Calculated properties

Formula, Symmetry, System, Functional, Remark, Result
Ru(0001) with one hcp-bound O atom per four top-layer Ru atoms (2×2 periodicity), -, "Si atom (bonded to N and 3 C) of intact adsorbed SiMe3(NEt2), adsorbate coverage of 0.99 per nm²", r²SCAN+rVV10, -, bond length Si-N 1.74 Å; shortest bond length Si-C 1.86 Å; longest bond length Si-C 1.89 Å; height above the adsorbate-free surface's top heavy atom 2.9 Å
scandium trialuminide, Pm-3m, "Sc vacancy at the coherent twin boundary on (111), mirror twin, relative to the corresponding bulk site", PBEsol on rescaled r²SCAN geometries (VASP), not checked against measurements; the reference site may not be converged, "site energy (0.0 Å from the fault's middle, beside 12 Al) -0.090 eV; site energy (2.3 Å from the fault's middle, beside 12 Al) -0.145 eV"
thin melt-quenched Al film on fcc Cu(100), -, "layer atom density 26 per nm², sample mean (N = 2), simulation cell area 102 Å²", PBEsol + Boltzmann transport, "the same calculation in r2SCAN missed its lab check; a learned potential made the layer; so thin a layer can crystallize, which makes the result depend on the cell", "diffuseness 1 - p of electron scattering (share of drift momentum lost, 0 if specular) 0.363; added resistivity times thickness per surface of a thick film 4.16 μΩ cm nm"
an extra Y atom in hydrogenated amorphous silicon carbonitride (SiCN:H) with 39% H, -, "charge +1, mean over cells' lowest sites", r2SCAN, this method missed its lab check; the glass is a bond-switching model, distance from Y to its nearest atom 2.11 Å
an O vacancy near the interface of amorphous Al2O3 on amorphous InGaZnO4, -, "0.4 Å into the amorphous Al2O3 from interface 2, total charge 0, reaction: the O vacancy + H2 → 2 H on its cations", HISS, one path at one site in one model; the H2 is bound to the site; not checked against measurements, reverse barrier 1.06 eV
2H-molybdenum diselenide, -, As_Se defect, r²SCAN+rVV10 with HSE06 band edges + a hydrogenic model with r²SCAN's band mass, this method missed its lab check, transition level above valence band (0/-1) 0.08 eV; transition level below conduction band (0/-1) 1.31 eV
Al(C2H5)3F adsorbed on an aluminum-terminated γ-TiAl(110) slab, -, -, r²SCAN+rVV10//rev-vdW-DF2, the same calculation in rev-vdW-DF2 missed its lab check; the slab's lower magnetic state isn't used, "formation energy (against Al(s), CH4(g), HF(g) and H2(g)) 1.79 eV"
a-InGaZnO4 model prepared by cooling at 270 K/ps, -, "Ga atom (neighbours O at 1.88, 1.88, 1.93, 1.99 and 2.02 Å; nearest metal Ga at 2.86 Å), pristine structure from quench run 4", r2SCAN, not checked against measurements; a learned potential made the glass, initial-state Ga 1s binding-energy shift (relative to its element's mean in the defect-free film) 0.26 eV
NiAs-type IrSn, P63/mmc, -, RPBE + Boltzmann transport, the same calculation in r2SCAN missed its lab check, "electron mean free path at 295 K, as ρλ over the phonon-limited resistivity (along a) 11.9 nm; electron mean free path at 295 K, as ρλ over the phonon-limited resistivity (along c) 7.87 nm; current-weighted electron mean free path at 295 K (along a) 12.3 nm; current-weighted electron mean free path at 295 K (along c) 9.76 nm"
hydroxylated (0001) surface of α-Al2O3 with a bridging OH density of 15.3 nm⁻², -, "reaction O-H* + Si2Cl6 → O-Si(SiCl3)Cl2* + HCl (first ligand exchange; SiCl3 = trichlorosilyl), 1.37 nm² simulation cell", ωB97M-V//r²SCAN+rVV10, not checked against measurements; that state lies past the path's highest saddle, adsorption energy before reaction (negative if bound) -0.66 eV
H2O_ads + O_ads → 2 OH_ads over RuAl(100) with Al termination, -, -, harmonic transition-state theory on r²SCAN+rVV10//rev-vdW-DF2, "the same calculation in rev-vdW-DF2 missed its lab check on barriers; no saddle, as the path falls straight to the products", "log10 of the forward rate constant in s⁻¹ (200 °C, per site at unit coverages) 13.0; log10 of the forward rate constant in s⁻¹ (300 °C, per site at unit coverages) 13.1; log10 of the forward rate constant in s⁻¹ (400 °C, per site at unit coverages) 13.1; log10 of the backward rate constant in s⁻¹ (300 °C, per site at unit coverages) 4.7"
a-HfO2 slab with 6.7 surface OH per nm², -, "reaction O-H* + Hf(NEtMe)4 → O-Hf(NEtMe)3* + HNEtMe (Hf(NEtMe)4 = tetrakis(ethylmethylamido)hafnium) at a full inhibitor layer of trimethoxy(propyl)silane (bound by Si(nPr)(OMe)3 + H* → SiC5H13O2* + CH4O; 2.5 per nm²), 1.19 nm² periodic slab model", optB88-vdW//r²SCAN+rVV10, "not checked against measurements; from a constrained structure, not a true saddle; one patch of a glass that a learned potential made", "transition-state energy (relative to the separated reactants) 2.91 eV; activation barrier (from the adsorbed state) 3.97 eV; shift of the transition-state energy by the inhibitor (inhibited less uninhibited surface, each at its best site) 5.09 eV"
fcc Ir, Fm-3m, Sb on Ir's site, RPBE, the same calculation in PBEsol missed its lab check, isotropic principal value of the elastic dipole (positive if it expands the crystal) 11.4 eV
perovskite-type CaGeO3, -, "Pnma, cell relaxed at zero pressure, pseudocubic frame with a ≤ b ≤ c", PBEsol on r²SCAN+rVV10 geometries, not checked against measurements, mean Born effective charge of Ca along a 2.47 e; mean Born effective charge of Ca along b 2.51 e; mean Born effective charge of Ca along c 2.51 e; mean Born effective charge of Ge along a 4.35 e; mean Born effective charge of Ge along b 4.34 e; mean Born effective charge of Ge along c 4.34 e
"amorphous mixed oxide of indium, gallium and zinc in the atomic proportions 2:1:2", -, "O atom (bonded to 1 In, 1 Ga and 1 Zn; 3.47 Å from the defect) at interstitial H (charge -1; as a hydroxyl; nearest metals Zn at 2.3 Å, Ga at 2.5 Å, Ga at 2.5 Å, Zn at 2.6 Å and Zn at 2.8 Å)", r2SCAN, "such values missed their lab check; a learned potential made the glass; metals trap two of the electrons, and in HSE06 such forms are almost never as stable as charge +1", quadrupole coupling C_Q of ¹⁷O 5.42 MHz; field-gradient asymmetry η 0.76
a-SiO2 slab with 4.1 surface OH per nm², -, "reaction O-[C3H9Si]* + Zr(NMe2)4 → O-Zr(NMe2)3* + [C3H9Si]NMe2 (Zr(NMe2)4 = tetrakis(dimethylamido)zirconium) at a full inhibitor layer of (dimethylamino)trimethylsilane (bound by SiMe3(NMe2) + H* → SiC3H9* + C2H7N; 2.8 per nm²), less one molecule per cell,, at a gas pressure of 10 Pa, in a 1.45 nm² simulation cell", transition-state theory on ωB97M-V//r²SCAN+rVV10, not checked against measurements; one patch of a glass that a learned potential made; the slab has a lower form; with estimated vibrations, "log10 of the net rate per site in s⁻¹, ignoring competing reactions (150 °C) -21.6; log10 of the net rate per site in s⁻¹, ignoring competing reactions (250 °C) -18.5; log10 of the net rate per site in s⁻¹, ignoring competing reactions (350 °C) -16.3"